Calculated properties

crystal  symmetry  system  functional  remark  computed E_gap [eV]
BaFe2Si2(101)  I4/mmm  3.8 Å film  HSE06 hybrid DFT  -  0.00
Ca3Mg3In2  P-62m  -  r2SCAN meta-GGA  -  0.00
PtTa2Te3Se3  Cm  -  HSE06 hybrid DFT  -  0.00
BaAuAl2Ge(100)  I4mm  8.9 Å film  SOGGA  -  0.00
NaInP  P-1  -  r²SCANh  -  1.20
TaMn4Al3(110)  P4/mmm  6.3 Å film  r²SCAN+rVV10  -  0.00
Sc2Ir3Ga(10-10)  P-3m1  3.8 Å film  HSE06 hybrid DFT  doubtful  0.36
Na5HCl4  R-3m  -  HSE06 hybrid DFT  -  4.98
Rh3Ga(111)  Pm-3m  6.6 Å film  HSE12s  -  0.00
AuCu4(110)  I4/mmm  3.8 Å film  GGA-PBEsol  -  0.00
BaI4(010)  P-1  15.7 Å film  r2SCAN meta-GGA  -  1.79
ordered Hf2.5Ti0.5ZrO  I4/mmm  -  HSE06 hybrid DFT  -  0.00